DFT results

Compound  Symmetry  System  Functional  Remark  Result
MoNbSe₄  R3m, no. 160  neutral interstitial Nb, 24-atom supercell, elemental reference states  DFT (r2SCAN)  doubtful: it includes the strain energy of another functional's geometry  defect formation energy 0.53 eV
AgF₆Pt  R3̄, no. 148  neutral Pt vacancy, 32-atom host supercell  DFT-LDA  -  average DOS within approximately ±0.4 eV of the Fermi level 0.722 states/eV per atom